Compound & System & Method & Remark & Result \\
\hline
diffusion of nitrogen atoms along the Σ9 coincidence-site-lattice symmetric tilt boundary (221)[1$\bar{1}$0] in fcc copper & - & RPBE & the same calculation in r2SCAN missed its lab check & segregation energy from its most stable site in bulk Cu (negative if bound) -0.39 eV \\
baddeleyite-type hafnium oxide & Zr–Sc complex (Zr$_{\mathrm{Hf}}$–Sc$_{\mathrm{Hf}}$), charge 0, spin 1/2, about C1 symmetry, nucleus: O with 3 Hf at 2.04 to 2.18 Å, 2.71 Å from the atom with the most spin & PBEsol on HSE06 geometries & the sign means little, as η is near 1 & quadrupole coupling eQVzz/h of ¹⁷O -1.32 MHz \\